Computed values

| formula | space group | system | method | remark | result |
|---|---|---|---|---|---|
| RbK₅P₂ | P3m1 | - | PET-OMat-S (machine-learned potential) | - | atomic volume 37.2 Å³ per atom |
| Ba₂SnBi₂ | Immm | - | OFR2 | - | calculated band gap 0.00 eV |
| K₂In | P6/mmm | - | HSE06 | - | elastic modulus C13 2.32 GPa; elastic modulus C33 13.66 GPa; elastic modulus C44 2.16 GPa; polycrystalline Poisson's ratio ν (Hill average) 0.306; aggregate compressional wave velocity VP 2.298 km s⁻¹; transverse sound velocity vt of the polycrystalline aggregate 1.215 km s⁻¹ |
| NbVPd10 | C2/m | - | PBEsol+DMFT | - | maximum long-time d-shell magnetic moment in the paramagnetic phase 1.539 μ_B; max. d-shell μ_inst 2.343 μ_B; quasiparticle mass enhancement factor m*/mb 1.917 |
| Ge3Si4C3 | R3m | - | PBEsol | - | enthalpy of formation 0.37 eV/atom |
| Al₆Si₅ | R3̄c | at 20 GPa | PBEsol | - | atomic volume 15.9 Å³ per atom |
| C6H4N2Se | P21/c | at 3 GPa | r2SCAN+D3(BJ) | doubtful: two programs disagree under rVV10 | conduction-band effective mass 2.46 mₑ |
| PdSn₃ | Pmmn | +1% biaxial strain in (001), no Poisson relaxation | optB88-vdW | doubtful: the k-mesh, or the interpolation on it, may be too coarse | electronic density of states near the Fermi level (within about 0.2 eV) 0.471 states/eV per atom |
| RbMnC₃N₃ | Fm3̄m | - | PBEsol+SOC | - | electronic density of states near the Fermi level (within about 0.4 eV) 0.233 states/eV per atom; max. atomic spin moment ms 1.439 μ_B; highest atom-resolved orbital moment mL in absolute value 0.039 μ_B |
| Ba₃Bi₂O₇ | I4/mmm | - | SCAN | doubtful: it includes the strain energy of another functional's geometry | enthalpy of formation -2.15 eV/atom |
| TeS₃O₈ | C2 | - | HSE06+BSE | - | EB of the lowest-lying direct exciton 2.887 eV; lowest bright exciton energy 2.914 eV |
| BeMg₃S₂Te₂ | R3m | - | optB88-vdW | - | reciprocal of the direction-averaged inverse hole effective mass 0.463 mₑ |